monoclinic Cd3Cr9TeS15 (#6)
functional: HSE06
energy of formation: -0.96 eV/atom

triclinic Y2BiO5 (#2)
functional: r2SCAN+rVV10
energy of formation: -2.88 eV/atom

orthorhombic Ti2ReAl (#63)
functional: r2SCAN
energy of formation: -0.55 eV/atom

tetragonal Be2AlNbN4 (#121)
functional: r2SCAN+rVV10
energy of formation: -1.23 eV/atom

B3 BeTe
functional: r2SCAN+rVV10
energy of formation: -0.46 eV/atom

Ca2MoSe3 (P-1)
functional: r2SCAN+rVV10
energy of formation: -1.62 eV/atom

trigonal Cu2Mo2Te5 (#149)
functional: r2SCAN+rVV10
energy of formation: -0.20 eV/atom

rhombohedral RaBiO3 (#148)
functional: LAK
energy of formation: -1.89 eV/atom

Ag2MgO2 (P41212)
functional: r2SCAN
energy of formation: -1.24 eV/atom

Zn2PdIrS5 (Cmcm)
functional: r2SCAN+rVV10
energy of formation: -0.32 eV/atom

tetragonal ordered Ge0.5Si0.5Se2 (#111)
functional: r2SCAN+rVV10
energy of formation: -0.35 eV/atom

orthorhombic Y4Fe3CoB4 (#25)
functional: r2SCAN
energy of formation: -0.13 eV/atom

monoclinic Pt2F7 (#15)
functional: r2SCAN+rVV10
energy of formation: -1.36 eV/atom

LaBiSbO6 (P21/c)
functional: r2SCAN+rVV10
energy of formation: -2.14 eV/atom

SrMgPF (Pnma)
functional: r2SCAN
energy of formation: -2.17 eV/atom

trigonal BiCoGaO6 (#150)
functional: r2SCAN+U+rVV10
energy of formation: -1.23 eV/atom

monoclinic BaIn2ZrSe6 (#12)
functional: r2SCAN
energy of formation: -1.24 eV/atom

Nb2Se5 (Pm)
functional: r2SCAN+rVV10
energy of formation: -0.88 eV/atom

trigonal MgSb2SiTe6 (#143)
functional: r2SCAN+rVV10
energy of formation: -0.27 eV/atom

hexagonal Sc7Pd3H8 (#186)
functional: r2SCAN
energy of formation: -0.61 eV/atom

triclinic U3N5 (#2)
functional: r2SCAN
energy of formation: -1.67 eV/atom

Sr3Nb5O15 (P4/mbm)
functional: r2SCAN
energy of formation: -3.10 eV/atom

K3CoFe3O8 (P1)
functional: HSE06
energy of formation: -1.50 eV/atom

hexagonal Mn3AlAs3 (#186)
functional: r2SCAN+rVV10
energy of formation: -0.35 eV/atom